DFT results

## tetragonal Ti2HfBi (P4/mmm, tetragonal)
DFT-PBEsol results
elastic constant C13: 73.70 GPa
elastic constant C33: 195.6 GPa
elastic constant C44: 74.05 GPa
Poisson's ratio (Hill average): 0.294

## rhombohedral MgAgBr3 (R-3, rhombohedral)
DFT-PBEsol results
elastic constant C13: 6.29 GPa
elastic constant C33: 12.11 GPa
elastic constant C44: 2.29 GPa
Poisson's ratio (Hill average): 0.326

## rhombohedral MgGeS2 (R-3m, rhombohedral)
DFT-PBEsol results
elastic constant C13: 50.83 GPa
elastic constant C33: 120.2 GPa
elastic constant C44: 54.02 GPa
Poisson's ratio (Hill average): 0.249
longitudinal speed of sound in a polycrystal: 6.157 km/s
transverse speed of sound in a polycrystal: 3.558 km/s

## Mg6ZnO7 (I4/mmm)
DFT-PBEsol results
elastic constant C13: 101.2 GPa
elastic constant C33: 293.4 GPa
elastic constant C44: 134.2 GPa
Poisson's ratio (Hill average): 0.212
longitudinal speed of sound in a polycrystal: 8.872 km/s
transverse speed of sound in a polycrystal: 5.363 km/s

## tetragonal La2CdCu (P4/mmm, tetragonal)
DFT-PBEsol results
elastic constant C13: 47.49 GPa
elastic constant C33: 63.94 GPa
elastic constant C44: 28.21 GPa
Drude plasma energy (mean over directions): 4.234 eV
Drude plasma energy (in the basal plane): 4.245 eV
Drude plasma energy (along c): 4.211 eV

## rhombohedral Y2In2GaN5 (R-3m, rhombohedral)
HISS results
elastic constant C13: 104.5 GPa
elastic constant C33: 383.9 GPa
elastic constant C44: 79.80 GPa
Poisson's ratio (Hill average): 0.341
longitudinal speed of sound in a polycrystal: 6.395 km/s
transverse speed of sound in a polycrystal: 3.141 km/s

## hexagonal SrPdMg (P-6m2, hexagonal)
DFT-PBEsol results
elastic constant C13: 28.72 GPa
elastic constant C33: 41.09 GPa
elastic constant C44: 21.71 GPa
Drude plasma energy (mean over directions): 4.694 eV
Drude plasma energy (in the basal plane): 5.075 eV
Drude plasma energy (along c): 3.818 eV

## tetragonal Li2PdH4 (I4/mmm, tetragonal)
DFT-PBEsol results
elastic constant C13: 8.11 GPa
elastic constant C33: 68.49 GPa
elastic constant C44: 4.72 GPa
Poisson's ratio (Hill average): 0.319